Simulation summary

* protolysis of Al(N(CH₃)₂)3 by CH₃SH in the gas phase, giving Al(N(CH₃)₂)2(CH₃S) and HN(CH₃)₂: ωB97X-D3(BJ) entropy of reaction at 298 K and 1 bar 20.8 J/(mol K), ZPE contribution to the enthalpy of reaction 9.7 kJ mol⁻¹
* Ru in P6₃/mmc, (0001) cleavage with Ir replacing Ru atoms at the fracture plane, 1 Ir per 4 primitive in-plane unit cells (planar density 3.95 × 10¹⁴ cm⁻²), electrically neutral cell, fracture plane between layers initially 2.13 Å apart: r2SCAN (remark: not checked against measurements) change in work of separation per Ir solute atom vs. the undoped crystal, without surface relaxation -0.28 eV, σ_max of the rigid traction–separation curve 39.2 GPa, peak traction change Δσ_max/σ_max,0 relative to the pure crystal -1.0 %
* bilayer of GaSe-type GaInS2 (S-In-Ga-S from the bottom) on GaSe-type GaInS2 (S-Ga-In-S from the bottom) with its upper layer shifted 1/6 of the cell's long diagonal from AbbA AccA stacking, sites lettered from the bottom, anions in capitals, AbbA BaaB is at 1/3: r2SCAN+rVV10 (remark: not checked against measurements) ΔE relative to AbbA BaaB stacking 43.48 meV per unit cell, spacing of the atomic planes bounding the van der Waals gap 3.439 angstrom
* Zn adatom on bare MgO(100): rev-vdW-DF2 (remark: the same calculation in r2SCAN+rVV10 missed its lab check on barriers) lowest hopping diffusion barrier 0.007 eV
* adsorbate-free (100) surface of Si₀.₅Ge₀.₅ with p(2×2)-ordered tilted dimers, Si atom (in SiH3; bonded to 3 H, and to Si of the surface) of reacted Si2H6 (split into SiH3 (on Si) and SiH3 (on Ge)), surface concentration Γ = 0.82 nm⁻²: r2SCAN on r2SCAN+rVV10 geometries (remark: one random arrangement of the alloy; other products may be lower) Bader charge on Si in the ground state 1.96 e, final-state partial charge on Si from Bader analysis, including the charge of the core hole 0.90 e, Bader electron gain ΔN of the adsorbate in response to core ionization (overestimates the transferred charge) 0.83
* m-ZrO₂, chlorine-germanium pair (Cl_O–Ge_Zr), defect charge 0, S = 1/2, O position (3 × Zr, d_avg = 2.09 Å), ~C1 point symmetry: PBEsol on HSE06 geometries (remark: this charge is never the stable one) summed spin population Σρ(Cl) 0.09 electrons, summed spin population Σρ(Ge) 0.38 electrons, summed spin population Σρ(O) 0.41 electrons, summed spin population Σρ(Zr) 0.11 electrons
* ring cleavage of surface-bound cyclo[C(CH)CCCCH(O)] to give the open-chain species CHC(C)CH(O)CC* on Ir(100): harmonic transition-state theory on rev-vdW-DF2 (remark: this method missed its lab check on barriers) log10(k_1/s⁻¹), forward step, T = 200 °C 5.4, log10(k_1/s⁻¹), forward step, T = 300 °C 6.9, log10(k_1/s⁻¹), forward step, T = 400 °C 7.9, lg(k_rev/s⁻¹) at 300 °C 4.1
* α-Al2O3 in R-3c, Si on Al's site next to Zn on Al's site, charge +1, spin 1/2, about C1 symmetry, nucleus: O with 4 Al at 1.85 to 1.99 Å, 5.92 Å from the atom with the most spin: DD-PBE0 on HSE06 geometries isotropic ¹⁷O hyperfine constant A_iso -3.99 MHz, uniaxial hyperfine constant b of the oxygen-17 nucleus (A∥ = a + 2b) -3.85 MHz, eQV_zz/h at the ¹⁷O nucleus 2.31 MHz, net unpaired spin inside the atomic Voronoi polyhedron 0.021 electrons
* hexagonal La2O3 in P-3m1, N on O's site next to Si on La's site, charge -1, spin 1/2, on the O site with 4 La at a mean 2.39 Å, about C1 symmetry, nucleus: Si with 3 O at 1.67 to 1.71 Å, 1 N at 1.70 Å and 1 La at 3.16 Å, part of the defect, 3.92 Å from the atom with the most spin: HSE06 (remark: this charge is never the stable one; the cell is far too small for this state; the isotropic part lacks core polarization) ²⁹Si A-tensor principal component of least magnitude -14.9 MHz, intermediate-magnitude principal value of the ²⁹Si hyperfine tensor -15.0 MHz, largest-magnitude principal value of the ²⁹Si hyperfine tensor -16.2 MHz
* reaction SiCH3* → CH3* + Si* on Si-terminated TaSi2(10-12) precovered with 11.8 Si per nm², periodic surface cell of 1.53 square nanometres: optB88-vdW//rev-vdW-DF2 (remark: not checked against measurements; the surface itself rearranges) reaction energy at infinite separation of the adsorbed species -0.52 eV
* amorphous In-Ga mixed oxide with a molar In-to-Ga ratio of 1:2, O atom (bonded to 3 In and 1 Ga; 3.84 Å from the defect) at interstitial H (charge -1; as a hydroxyl; nearest metals Ga at 2.4 Å, In at 2.7 Å, Ga at 2.8 Å, Ga at 3.1 Å and Ga at 3.2 Å): LAK on r2SCAN geometries (remark: such values missed their lab check; a learned potential made the glass; metals trap two of the electrons, and in HSE06 such forms are almost never as stable as charge +1; includes a lasting rearrangement of the glass) ¹⁷O quadrupolar coupling constant C_Q 3.09 MHz
* Rh(111) (clean surface), surface Rh atom (bonded to H and 9 Rh, and to Si of the adsorbate; 0.1 Å above the adsorbate-free surface's top heavy atom) beside the adsorbed product of the step SiH2Cl* → SiH2* + Cl* (earlier: SiH2Cl2 dissociates at its bond to Cl), surface concentration Γ = 1.01 nm⁻²: PBEsol ΔSCF on r2SCAN+rVV10 geometries (remark: its lab check passed, but had no case like this; the product may have lower forms) E_B(Rh 3d5/2) (E_F = 0, calibrated to one experimental line) 307.03 eV, Rh 3d5/2 binding energy shift relative to the substrate peak -0.19 eV
* conversion of H₃PO₄ and Al(OH)₂(PH₂)(H₂O) to P(O)(OH)₂(OAl(OH)₂(H₂O)) and PH₃ in aqueous medium, 1 M undissociated species in pure water, implicit solvent only: DLPNO-CCSD(T)/CBS//B3LYP-D4 plus ωB97M-V/SMD solvation (remark: checked against only a few measurements) free energy of reaction ΔG_r (T = 25 °C) -132.4 kJ mol⁻¹
* Si–Si bond scission by HF₂⁻ in water for the silicon model cluster Si(SiH₃)(OH)₂–SiH₃, microsolvated by 2 extra waters, 1 mol/L etchant, associative route: ωB97M-V/SMD//B3LYP-D4 (remark: this method missed its lab check) relative electronic energy of the product complex (separated reactants set to zero) -163.7 kJ mol⁻¹
* HfI₄···SiHCl reactant complex on the gas-phase insertion pathway to Hf(SiHClI)I₃, multiplicity: singlet: ωB97X-D3(BJ) relative entropy at 298 K and 1 bar (vs. separated reactants) -151.5 J/(mol K), internuclear distance R(Hf–H) of the additional bond between the two reactant fragments 2.06 angstrom, Hf-H Mayer bond order (extra bond between the reactants) 0.30, Hirshfeld group charge Q of the atoms originating from the first reactant 0.11 e
* interstitial O near the interface of amorphous HfO2 on amorphous InGa3Zn2O8, 5.9 Å into the amorphous InGa3Zn2O8 from interface 1, bonded to 1 Ga + 1 O + 1 Zn at charge 0, bonded to 3 Ga at charge -2: r2SCAN (remark: one site in one model; shallow levels aren't counted; includes a wider rearrangement of the stack; its depth differs with its charge) thermodynamically stable charge state with E_F at the valence band maximum of amorphous InGa₃Zn₂O₈ 0.00 e, defect charge state with the Fermi level at the conduction band edge of amorphous InGa₃Zn₂O₈ -2 e